First-principles data

hafnium zirconium oxide HfZrO4 (Pc), Si(Hf)-V(O), polar orthorhombic phase, Hf and Zr in alternate (001) planes, charge +1, spin 1/2, on the O site with 2 Hf and 2 Zr at a mean 2.19 Å, about C1 symmetry, nucleus: Si with 5 O at 1.72 to 1.87 Å, part of the defect, 3.79 Å from the atom with the most spin | PBEsol on HSE06 geometries (remark: this charge is never the stable one; the isotropic part lacks core polarization) | isotropic ²⁹Si hyperfine coupling a -6.86 MHz | axial ²⁹Si hyperfine coupling b (A∥ = a + 2b) -0.37 MHz
α-cristobalite SiO2(101) surface with 4.9 single silanol groups per nm², Br atom (in BrHOSb; bonded to Sb) of the adsorbed product of the step O-SbBr2* + H2O → O-SbBr(OH)* + HBr (earlier: SbBr3 binds at O-H and loses Br as HBr), coverage 0.61 per nm² | r2SCAN ΔSCF on r2SCAN+rVV10 geometries (remark: not checked against measurements; the product may have lower forms; less sure, as electrons probably drifted into a level that the hole pulls down) | core-level Br 3d5/2 binding-energy shift (relative to Br bonded to Sb in gaseous SbBr3) -0.14 eV | final-state (screening) part of the Br 3d5/2 shift (relative to Br bonded to Sb in gaseous SbBr3) -0.44 eV
Co substituting for Si at the (114)[1-10] symmetric tilt grain boundary in C11b MoSi2, one solute atom per 0.81 nm² | RPBE (remark: not checked against measurements) | segregation energy from a substitutional site in bulk MoSi2 (negative if bound) (most stable site) -2.81 eV
a-InZnO (In:Zn = 2:1), In atom (bonded to 6 O; 3.48 Å from the defect) at interstitial H (charge +1; as a hydroxyl; nearest metals In at 2.6 Å, In at 2.6 Å, In at 2.9 Å, In at 3.4 Å and In at 3.5 Å) | r²SCAN (remark: such values missed their lab check, which had only other elements; a learned potential made the glass) | quadrupole coupling C_Q of ¹¹⁵In 151 MHz | field-gradient asymmetry η 0.51
reaction Ti(CH3CH(CH3)O)2* → Ti(CH3CH(CH2)O)(CH3CH(CH3)O)* + H* on Si/Ti-terminated C54-TiSi2(131) (axes a < b < c) | RPBE//rev-vdW-DF2 (remark: the barrier may be too low, as DFT didn't follow the whole path) | activation barrier from the adsorbed reactant 0.93 eV
the reaction HCl* → Cl* + H* on Si-terminated NbSi2(10-12) precovered with 13.7 F per nm², 1.53 nm² cell | RPBE//rev-vdW-DF2 (remark: the surface itself rearranges; the layer rearranges into a higher form than its reference, and a lower one may exist; may include a further rebuilding of the surface; any barrier to entering the layer is left out) | energy of the transition state relative to the gas-phase reactant 0.70 eV
amorphous InGaZnO4 with 6.9 OH/nm², band of the rock of CH3 bonded to Al (the lower in wavenumber of 2 such; 2 modes per cell) at the reacting site after the step O-H* + AlMe3 → O-AlMe2* + CH4, 1.2 nm² cell | r2SCAN+rVV10 (remark: not checked against measurements; one small patch, and a learned potential made the glass; the product may have lower forms) | infrared intensity (per cell, field normal to the surface) 6.2 km/mol
a-InZnO (In:Zn = 1:2), In atom (bonded to 6 O; to 5 O without the defect; 3.68 Å from the defect) at an O vacancy with one H 3.9 Å away (charge -1; as H on metal; the missing O was bonded to 1 In and 3 Zn; the metals nearest to the vacant site are In at 1.7 Å, Zn at 1.8 Å, In at 2.4 Å, In at 2.5 Å and Zn at 3.2 Å) | r²SCAN (remark: not checked against measurements; a learned potential made the glass; it may ionize in a larger cell; metals trap two of the electrons, and in HSE06 such forms are almost never as stable as charge +1; includes a lasting rearrangement of the glass; without the cell's charged background, about 0.2 eV higher per unit of positive charge; with the core hole its sign may differ) | initial-state In 1s binding-energy shift (relative to its element's mean in the defect-free film) 0.30 eV | initial-state In 1s binding-energy shift (relative to the same atom without the defect) -0.22 eV
splitting of chemisorbed SiCl3I into adsorbed SiCl2I and a chlorine adatom on Si-terminated Mo5Si3(110) | rev-vdW-DF2 (remark: this method missed its lab check; DFT didn't follow the whole path) | activation barrier from the adsorbed reactant 0.17 eV | energy of the transition state relative to the gas-phase reactant -0.47 eV
4H-SiC (P63mc), Be on Si's site next to interstitial H, 4H polytype, charge 0, spin 1/2, on the quasi-cubic site of Si, about C1 symmetry, nucleus: Be with 1 H at 1.65 Å and 3 C at 1.74 to 1.93 Å, part of the defect, 1.93 Å from the atom with the most spin | HSE | net p spin on the atom (in its PAW sphere) 0.036 electrons
polar orthorhombic (Pca21) HfO2 with Y on 3.12% of the cation sites and V on 3.12% of the cation sites, stress-free, one quasi-random Hf30YVO64 cell | r2SCAN+rVV10 | effective coordination number of O 3.3 | mean bond length of O 2.115 Å
HfO2:Sc (Pca2₁, 12.5% cation-site substitution, 3.12% of O sites vacant for charge balance), (001) film at -2% biaxial strain, one quasi-random Hf28Sc4O62 cell, uniform polarization reversal with the polar and spacer layers swapping roles | r2SCAN+rVV10 (remark: not checked against measurements) | switching barrier 67.2 meV per formula unit | energy of the reversed state relative to the start, with the dopants left in place 36.8 meV per formula unit | spontaneous polarization (half the charge switched along c) 49.0 μC/cm²
OH/NH-terminated β-Si3N4(0001) (6.0 and 6.0 nm⁻², respectively), ordered monolayer of the aminosilane C10H16F9NSi (O-H* + R-SiMe2(NMe2) → O-SiMe2R* + HNMe2, R = 1H,1H,2H,2H-perfluorohexyl), 2 molecules per nm², 1 per cell | optB88-vdW on rev-vdW-DF2 geometries (remark: not checked against measurements; the uncoated surface has a lower, rebuilt form) | reaction energy per molecule (from the uncoated surface and the gas, negative if favourable) -1.47 eV
neutral Re atom interacting with a neutral Tl atom in vacuum, lowest electronic state found, relative to the separate atoms | scalar-relativistic r2SCAN (remark: not checked against measurements) | interaction energy (1 Å apart) 345.3 eV | interaction energy (1.1 Å apart) 220.0 eV
alpha-Ga2O3, Ba(Ga) | DD-RSH-CAM (remark: this charge state isn't settled) | distance from the Ba atom to its nearest neighbour, O (charge +2) 2.35 Å | displacement of the Ba atom from the lattice site (charge +2) 0.67 Å | distance from the Ba atom to its nearest neighbour, O (charge +1) 2.29 Å | displacement of the Ba atom from the lattice site (charge +1) 0.53 Å | distance from the Ba atom to its nearest neighbour, O (charge 0) 2.28 Å | displacement of the Ba atom from the lattice site (charge 0) 0.56 Å
cubic RuTi intermetallic (Pm-3m), Mg(Ti), rich limits set by the pure elements or spontaneous vacancies, ignoring other compounds | RPBE on r2SCAN geometries (remark: not checked against measurements; may not be converged with the cell's size) | solution energy (Ru-rich, Mg from bulk Mg) -0.55 eV | solution energy (Ti-rich, Mg from bulk Mg) 0.93 eV
Si on Ga's site with added H near the interface of amorphous Al2O3 on β-Ga2O3(-201), 2.3 Å into the β-Ga2O3 from interface 1 | r²SCAN (remark: one site in one model; its depth differs with its charge; this method missed its lab check) | O-H bond length (charge state +2) 1.005 Å | harmonic O-H stretch wavenumber (charge state +2) 2915 cm-1 | anharmonic O-H stretch wavenumber (charge state +2) 2485 cm-1 | harmonic O-D stretch wavenumber (charge state +2) 2122 cm-1 | anharmonic O-D stretch wavenumber (charge state +2) 1900 cm-1
cubic indium phosphide InP (F-43m), Cu-on-In substitution at the P-core perfect 60° dislocation, Burgers vector 1/2⟨110⟩, line along ⟨110⟩, glide plane (111), core structure: glide set, with a 5/7 ring and a single period, one defect per 16.7 Å of line | HSE06 on r2SCAN geometries (remark: the same calculation in r2SCAN missed its lab check in Si; the core shifts or is rebuilt, so it depends on the defects' spacing; includes the potential of a charged line, which depends on the cell) | binding energy to the dislocation (positive if they attract, Fermi level 0.81 eV above the valence band) 1.82 eV | binding energy to the dislocation (positive if they attract, Fermi level 1.2 eV above the valence band) 0.49 eV
H12Si108 model of a-Si:H with 10% H, reaction Si-H + CH3OH → Si-OCH3 + H2 of one molecule with one Si-H bond, at one 1.49 Å bond picked for a low product, with the attacked Si bonded to 1 H and 3 Si, and the leaving H to 1 Si | r2SCAN on r2SCAN+rVV10 geometries (remark: barely checked against measurements; a learned potential made the glass; probably about 0.2 eV too low, to judge by coupled cluster on molecules) | activation barrier (from the molecule's lowest state beside the bond) 1.37 eV
wurtzite GaN (P63mc), Pd on Ga's site, neutral, 3 unpaired electrons, 1e20 defects/cm³, averaged over directions | HSE06 (partly with r2SCAN force constants) + T-matrix and Boltzmann transport (remark: the same calculation in r2SCAN missed its lab check; leaves out scattering by the defect's spin or reorientation) | reduction of the lattice thermal conductivity at 300 K 46 % | added thermal resistivity at 300 K 3.5 m K/kW
bilayer model 2 of a-SiO2 on top of a-InGaZnO4, In atom (bonded to 6 O at 2.11 to 2.48 Å; 3.6 Å from the defect's centre; 0.3 Å into the amorphous InGaZnO4 from the interface) at an O vacancy with added H (charge +3; 0.6 Å into the amorphous InGaZnO4 from the interface) in a stack | r2SCAN ΔSCF on HSE06 geometries (remark: atoms' shifts narrowly missed their lab check; one small model of the interface; includes a wider rearrangement of the stack; atoms move off their sites; the passivant doesn't stay bonded at the defect) | core-level In 3d binding-energy shift (relative to the same atom without the defect) 1.14 eV
clean Mo(110) surface, band of the rock of CH3 bonded to three Mo (mixed with the torsion of CH3 bonded to three Mo; the lower in wavenumber of 2 such; one mode per cell) at the reacting site after the step AlMe2(OiPr) → AlMe(OiPr)* + Me*, 1.1 nm² cell | r2SCAN+rVV10 (remark: such values missed their lab check in r2SCAN+rVV10; the product may have lower forms) | harmonic wavenumber 463 cm-1 | harmonic wavenumber with D in place of H 332 cm-1
TiN(100) with 2 O substituted for each N at 5.6 per nm², from the bare surface, recoil ejection of O from the surface, kick along the outward normal to the O atom, which has 4 O-Ti bonds to the surface and lies 2.09 Å below the highest atom, 0.71 nm² cell at 0 K | r2SCAN molecular dynamics (remark: not checked against measurements) | outward kinetic energy left to the O once it has escaped (estimated after a recoil of 10.87 eV) 0.32 eV | outward kinetic energy left to the O once it has escaped (estimated after a recoil of 12.39 eV) 2.24 eV
hydrogenated amorphous silicon carbide (SiC:H) with 42% H (modelled as Si40C44H60), reaction Si-H + CH3OH → Si-OCH3 + H2 of one molecule with one Si-H bond, at one 1.49 Å bond picked for a low transition state, with the attacked Si bonded to 1 H and 3 C, and the leaving H to 1 Si | PBE0-D3(BJ) on r2SCAN+rVV10 geometries (remark: barely checked against measurements; the glass is a bond-switching model; probably about 0.2 eV too low, to judge by coupled cluster on molecules) | transition-state energy (relative to the free gas and the empty glass) 1.13 eV | activation barrier (from the molecule's lowest state beside the bond) 1.54 eV